LaMn$_2$O$_7$Sr$_2$ in I4mm, spin polarisation off / DFT-r2SCAN / lattice parameter along the a axis: 3.744 angstrom / lattice parameter c: 20.41 angstrom / density ρ: 6.222 g/cm3 / nearest-neighbor distance averaged over all atoms: 2.072 angstrom
AuBiSn in C2 / DFT-r2SCAN / avg. NN distance at the Bi site (4 neighbors): 3.018 angstrom
Ag$_3$Co$_3$Cu in Cm / MACE-MPA-0 (machine-learned potential) / lowest q = 0 optical phonon frequency ν$_{opt}$ (minus sign if imaginary): 49.36 1/cm
Bi$_3$Cd$_4$Rb in P4/mmm / TM / reflectance at 589 nm: 52.39 % / n(589 nm): 4.266 / k at 589 nm: 2.848 / n(193 nm): 0.527 / k at 193 nm: 1.716